antipolar orthorhombic (Pbca) Hf0.5Zr0.5O2 with Si on 6.25% of the cation sites, clamped to the polar phase's (111) plane at +2% biaxial strain, in its own lowest orientation, one quasi-random Hf15Zr15Si2O64 cell by r2SCAN+rVV10 -> crystal volume per cation-sublattice site 33.87 Å^3, (σxx + σyy)/2 with z along the plane normal, tensile positive 8.3 GPa
polar orthorhombic Hf0.5Zr0.5O2 (space group 29) with cation-site La at 6.25% and compensating O vacancies on 1.56% of the O sublattice, (001) thin film, in-plane biaxial strain 0%, one Hf15Zr15La2O63 quasirandom supercell, homogeneous ferroelectric switching along the polar/spacer layer-exchange path by r2SCAN+rVV10 (remark: the band's highest image may be no saddle) -> V‡ per cation site 34.22 Å^3, calculated bandgap energy (at the transition state) 4.08 eV
rock salt Al0.75Sc0.25N with Ga on 33.3% of the cation sites, stress-free, one quasi-random Al20Ga16Sc12N48 cell by r2SCAN+rVV10 -> crystal volume per cation-sublattice site 18.84 Å^3
polar orthorhombic ZrO2 (space group 29) with a cation-site Sn fraction of 25%, relaxed lattice parameters and positions (zero stress), one Zr24Sn8O64 SQS, no configurational averaging by r2SCAN+rVV10 -> crystal volume per cation-sublattice site 34.26 Å^3, average anion off-centering along the polar direction, relative to the fluorite sites 0.217 Å
wurtzite GaN with Zn on 8.33% of the cation sites and Ti on 8.33% of the cation sites, stress-free, one quasi-random Ga40Zn4Ti4N48 cell, uniform polarization reversal through the layered hexagonal structure by r2SCAN+rVV10 -> V‡ per cation site 22.29 Å^3, ratio of lattice constants c/a at the transition state 1.407, calculated bandgap energy (at the transition state) 1.87 eV
polar orthorhombic (Pca21) HfO2 with N on 6.25% of the anion sites and compensating vacancies on 3.12% of the O sites, stress-free, Hf32O58N4 cell by r2SCAN+rVV10 -> crystal volume per cation-sublattice site 33.13 Å^3, average anion off-centering along the polar direction, relative to the fluorite sites 0.233 Å
Gd,Ga-codoped polar orthorhombic (Pca2_1) ZrO2 with Gd on 3.12% and Ga on 3.12% of the cation sites and compensating vacancies on 1.56% of the O sites, zero stress, single Zr30GdGaO63 SQS cell, homogeneous polarization switching with polar and spacer layers interchanged by r2SCAN+rVV10 (remark: 4f levels left out) -> V‡ per cation site 34.10 Å^3, calculated bandgap energy (at the transition state) 4.16 eV
polar orthorhombic (Pca21) ZrO2 with Sc on 6.25% of the cation sites and compensating vacancies on 1.56% of the O sites, (111) film at -1% biaxial strain, one quasi-random Zr30Sc2O63 cell, lowest unconstrained path found for polarization reversal in 32 formula units by r2SCAN+rVV10 -> V‡ per cation site 33.60 Å^3, calculated bandgap energy (at the transition state) 4.23 eV
polar orthorhombic (Pca21) Hf0.5Zr0.5O2 with Al on 3.12% of the cation sites and Ta on 3.12% of the cation sites, stress-free, one quasi-random Hf15Zr15AlTaO64 cell, uniform polarization reversal through the tetragonal structure by r2SCAN+rVV10 -> V‡ per cation site 33.47 Å^3, calculated bandgap energy (at the transition state) 4.42 eV
La-substituted Al0.67Sc0.33N in the layered hexagonal phase, kept flat, with La at 8.33% cation-site occupancy, pinned to the wurtzite polymorph's (0001) surface mesh, biaxial in-plane strain of 0%, cation disorder from a single Al28Sc16La4N48 SQS by r2SCAN+rVV10 -> crystal volume per cation-sublattice site 22.53 Å^3, axial ratio c/a 1.410, (σxx + σyy)/2 with z along the plane normal, tensile positive -22.2 GPa
Li and Nb co-doped wurtzite GaN (8.33% and 8.33% of cation sites, respectively), relaxed lattice parameters and positions (zero stress), one Ga40Li4Nb4N48 SQS, no configurational averaging by r2SCAN+rVV10 -> crystal volume per cation-sublattice site 23.16 Å^3, axial ratio c/a 1.605, mean wurtzite internal parameter u 0.3841
monoclinic (P21/c) HfO2, clamped to the polar phase's (111) plane at -2% biaxial strain, in its own lowest orientation by r2SCAN+rVV10 (remark: the monoclinic phase is strongly distorted) -> crystal volume per cation-sublattice site 34.14 Å^3, (σxx + σyy)/2 with z along the plane normal, tensile positive -3.8 GPa
Al/Sc co-doped ZrO2 (3.12/3.12 cat.%, antipolar o-phase, Pbca) with 1.56% of its O sites vacant for charge balance, relaxed lattice parameters and positions (zero stress), one Zr30AlScO63 SQS, no configurational averaging by r2SCAN+rVV10 -> crystal volume per cation-sublattice site 33.46 Å^3
w-Al0.67Sc0.33N:Y with Y at 8.33% of cation sites, (0001) film biaxially strained by -3%, one Al28Sc16Y4N48 SQS, P reversal in 48 f.u., lowest path found, path unconstrained by r2SCAN+rVV10 -> V‡ per cation site 23.97 Å^3, ratio of lattice constants c/a at the transition state 1.648, calculated bandgap energy (at the transition state) 3.36 eV
substoichiometric polar Pca2_1 HfO2 with uncompensated oxygen vacancies occupying 1.56% of the O sublattice, (001) film, biaxial misfit strain 0%, Hf32O63 computational cell by r2SCAN+rVV10 -> crystal volume per cation-sublattice site 33.02 Å^3, average anion off-centering along the polar direction, relative to the fluorite sites 0.294 Å, (σxx + σyy)/2 with z along the plane normal, tensile positive 0.0 GPa
antipolar orthorhombic (Pbca) ZrO2 doped with 6.25 cat.% Gd, charge-compensated by oxygen vacancies on 1.56% of the O sites, +3% biaxial strain relative to the polar phase's (001) plane, lowest-energy orientation for this phase, one Zr30Gd2O63 SQS cell by r2SCAN+rVV10 -> crystal volume per cation-sublattice site 35.11 Å^3, (σxx + σyy)/2 with z along the plane normal, tensile positive 9.7 GPa
polar orthorhombic (Pca21) ZrO2 with Gd on 3.12% of the cation sites and Nb on 3.12% of the cation sites, stress-free, one quasi-random Zr30GdNbO64 cell, uniform polarization reversal with the polar and spacer layers swapping roles by r2SCAN+rVV10 (remark: the band's highest image may be no saddle; another path to the same state is lower; 4f levels left out) -> V‡ per cation site 36.68 Å^3, calculated bandgap energy (at the transition state) 4.09 eV
w-Al0.67Sc0.33N:Y with Y at 16.7% of cation sites, (0001) film, -2% epitaxial strain, one Al24Sc16Y8N48 SQS supercell by r2SCAN+rVV10 -> crystal volume per cation-sublattice site 24.84 Å^3, axial ratio c/a 1.545, mean wurtzite internal parameter u 0.3948, (σxx + σyy)/2 with z along the plane normal, tensile positive -4.4 GPa
Ge:Hf0.5Zr0.5O2 in the antipolar Pbca phase, 25 cation% Ge, relaxed lattice parameters and positions (zero stress), one Hf12Zr12Ge8O64 SQS, no configurational averaging by r2SCAN+rVV10 -> crystal volume per cation-sublattice site 32.52 Å^3
AlN in the flat-layer P6_3/mmc-type hexagonal structure (planarity imposed), with Mg on 25% and Ta on 12.5% of cation sites, pinned to the wurtzite polymorph's (0001) surface mesh, biaxial in-plane strain of +3%, cation disorder from a single Al30Mg12Ta6N48 SQS by r2SCAN+rVV10 -> crystal volume per cation-sublattice site 20.59 Å^3, axial ratio c/a 1.306, (σxx + σyy)/2 with z along the plane normal, tensile positive -10.9 GPa
w-Al0.75Sc0.25N:Ga with Ga at 16.7% of cation sites, (0001) film biaxially strained by -2%, one Al28Sc12Ga8N48 SQS, P reversal in 48 f.u., lowest path found, path unconstrained by r2SCAN+rVV10 -> V‡ per cation site 22.68 Å^3, ratio of lattice constants c/a at the transition state 1.655, calculated bandgap energy (at the transition state) 3.65 eV
antipolar orthorhombic (Pbca) Hf0.5Zr0.5O2 with Ti on 3.12% of the cation sites, stress-free, one quasi-random Zr16Hf15TiO64 cell by r2SCAN+rVV10 -> crystal volume per cation-sublattice site 33.10 Å^3
antipolar o-ZrO2 (Pbca) with 12.5% of cation sites occupied by Sc and 12.5% by Ta, relaxed lattice parameters and positions (zero stress), one Zr24Sc4Ta4O64 SQS, no configurational averaging by r2SCAN+rVV10 -> crystal volume per cation-sublattice site 33.04 Å^3
w-AlN:Gd with Gd at 16.7% of cation sites, (0001) film biaxially strained by +2%, one Al40Gd8N48 SQS, P reversal in 48 f.u., lowest path found, path unconstrained by r2SCAN+rVV10 (remark: 4f levels left out) -> V‡ per cation site 23.81 Å^3, ratio of lattice constants c/a at the transition state 1.541, calculated bandgap energy (at the transition state) 3.26 eV